## CsAc$_2$F$_7$ in Cmmm, No. 65
r²SCAN+SOC results
remark: doubtful: it includes the strain energy of another functional's geometry
ΔH$_f$: -4.13 eV/atom

## Al$_4$GaN$_3$As$_2$ in P1, No. 1
PET-OMat-S+D3(BJ) (machine-learned potential) results
ΔH$_f$: -0.72 eV/atom

## Ba$_2$Y$_2$O$_5$ in C2/m, No. 12
LDA results
remark: doubtful: it includes the strain energy of another functional's geometry
ΔH$_f$: -3.41 eV/atom

## Al$_4$Si$_4$TeSe$_3$ in Pm, No. 6
rev-vdW-DF2 results
ΔH$_f$: -0.44 eV/atom

## SrPb$_4$SeS$_4$ in Imm2, No. 44
HSE06 results
ΔH$_f$: -0.91 eV/atom

## TiTa5W6 in Immm
vdW-DF2 results
remark: doubtful: it includes the strain energy of another functional's geometry
ΔH$_f$: -0.03 eV/atom

## Pb7S3Se4 in C2/m
r²SCAN+rVV10 results
ΔH$_f$: -0.70 eV/atom

## TaV$_5$Si$_2$ in P$\bar{4}$m2, No. 115
MS1 results
ΔH$_f$: -0.36 eV/atom

## ordered GaTe<sub>0.25</sub>Se<sub>0.25</sub>S<sub>0.5</sub> in Pm, isolated sheet, 1 monolayer
rVV10 results
ΔH$_f$: -0.51 eV/atom

## HfTiNbMn3 in I4/mmm
AM05 results
remark: doubtful: it includes the strain energy of another functional's geometry
ΔH$_f$: -0.13 eV/atom

## MnCoGa in I4mm, No. 107
PBEsol results
ΔH$_f$: -0.11 eV/atom

## Zn$_3$Ru$_2$OsF$_{18}$ in P3, No. 143
PBEsol results
ΔH$_f$: -1.84 eV/atom

## AuAsTe in C2/m, No. 12
PBEsol results
ΔH$_f$: 0.00 eV/atom

## ScPd$_2$In$_2$ in P$\bar{3}$m1, No. 164
HSE06 results
remark: doubtful: it includes the strain energy of another functional's geometry
ΔH$_f$: -0.85 eV/atom

## CdSnZn$_2$Te$_4$ in I$\bar{4}$, No. 82
r²SCAN+rVV10 results
ΔH$_f$: -0.32 eV/atom

## NbSn2Te4Se2 in C2/m
OFR2 results
remark: doubtful: it includes the strain energy of another functional's geometry
ΔH$_f$: -0.32 eV/atom

## Zr$_3$Pd$_4$Sb$_2$As$_2$ in I$\bar{4}$2m, No. 121
PBEsol results
ΔH$_f$: -0.73 eV/atom

## Hf$_5$ZrZn$_2$O$_2$ in Amm2, No. 38
r²SCAN results
ΔH$_f$: -1.25 eV/atom

## Sb4Sc3BiSe6Te6 in Pm
MS0 results
remark: doubtful: it includes the strain energy of another functional's geometry
ΔH$_f$: -0.69 eV/atom

## IrPS$_3$Se in C2/m, No. 12, nanosheet, number of layers: 1
rVV10 results
ΔH$_f$: -0.25 eV/atom

## VWCr2 in Fm-3m
r²SCAN results
ΔH$_f$: 0.07 eV/atom

## InGaAlSb$_3$ in P3m1, No. 156
PBEsol results
ΔH$_f$: -0.09 eV/atom

## Zr$_4$Ti$_2$NbN$_7$ in R$\bar{3}$m, No. 166
r²SCAN results
ΔH$_f$: -1.79 eV/atom

## Pt$_2$GaSi in P2$_1$/m, No. 11
HSE06 results
remark: doubtful: it includes the strain energy of another functional's geometry
ΔH$_f$: -0.86 eV/atom